According to GGA-PBEsol, the (110) surface plane of AlW (P4/nmm) (film 11.5 angstroms in thickness) has a DOS near EF (about ±0.2 eV) of 0.462 states/eV per atom. At the r²SCAN level, the (100) surface plane of MoZr2Ge2 (P4/mbm) (film 6.8 angstroms in thickness) shows a DOS near EF (about ±0.2 eV) of 0.953 states/eV per atom. At the BLYP level, the (11-20) surface plane of AlCrZrC (P-6m2) (film 4.6 angstroms in thickness) shows a DOS near EF (about ±0.2 eV) of 0.547 states/eV per atom and a maximum site-projected spin moment of 0.002 Bohr magnetons. According to r²SCAN, the (010) surface of Ca2Cu2Sn (C2/c) (11.2 Å film) has a DOS near EF (about ±0.2 eV) of 0.350 states/eV per atom. According to GGA-PBEsol, the (10-10) surface plane of SnAuSc (P6_3mc) (film 3.9 angstroms in thickness) has a DOS near EF (about ±0.2 eV) of 1.199 states/eV per atom. At the r²SCAN-L level, Al3Fe4 (I4/mmm) shows a DOS near EF (about ±0.2 eV) of 0.439 states/eV per atom, a spin polarization near EF of 1.92 % and a maximum site-projected spin moment of 2.433 Bohr magnetons. According to GGA-PBEsol, Mo2SiGe3 (Cm) has a DOS near EF (about ±0.2 eV) of 0.176 states/eV per atom, a modulus of rigidity (Hill average) of 156.1 GPa, a Young's modulus E in the Hill approximation of 367.1 GPa, a VRH Poisson's ratio of 0.176, a longitudinal sound velocity vl (polycrystalline) of 6.877 km s⁻¹ and an isotropic aggregate VS of 4.312 km s⁻¹. At the mBEEF level, the (110) surface plane of AlPdPtMg (F-43m) (film 13.1 angstroms in thickness) shows a DOS near EF (about ±0.2 eV) of 0.414 states/eV per atom. At the HSE level, the (010) surface plane of CoRu2Sc3 (Cmmm) (film 13.3 angstroms in thickness) shows a DOS near EF (about ±0.2 eV) of 0.332 states/eV per atom. According to HSE, the (110) surface plane of GaCoFeSi (F-43m) (film 5.9 angstroms in thickness) (remark: doubtful: the cells may be in different spin or electronic states, so their differences needn't come from the stated change) has a DOS near EF (about ±0.2 eV) of 0.419 states/eV per atom. At the GGA-PBEsol level, Zn4CaSr5 (P4/mmm) shows a DOS near EF (about ±0.2 eV) of 0.775 states/eV per atom. At the HSE level, Al5Cu2CoRh2 (Amm2) shows a DOS near EF (about ±0.2 eV) of 0.248 states/eV per atom, a spin polarization near EF of 7.37 % and a maximum site-projected spin moment of 1.501 Bohr magnetons.